Calculated properties

| compound | space group | system | theory | result |
|---|---|---|---|---|
| Pt2AgZn | #123 | pressurized to 6 GPa | LDA (VWN) | density of states within about 0.2 eV of the Fermi level 0.325 states/eV per atom |
| MoTa3 | Immm | at 8 GPa | rSCAN | density of states within about 0.2 eV of the Fermi level 0.865 states/eV per atom; mean Fermi velocity 5.023 10⁵ m/s |
| HfCuNiAl | #216 | - | TPSS | density of states within about 0.2 eV of the Fermi level 0.428 states/eV per atom; mean Fermi velocity 4.178 10⁵ m/s |
| HfNiP | #187 | -2.4% equibiaxial strain in (0001) | r2SCAN-L | density of states within about 0.2 eV of the Fermi level 0.515 states/eV per atom; mean Fermi velocity 4.436 10⁵ m/s; energy relative to the unstrained cell 22.30 meV/atom; mean in-plane stress, positive in tension -10.72 GPa |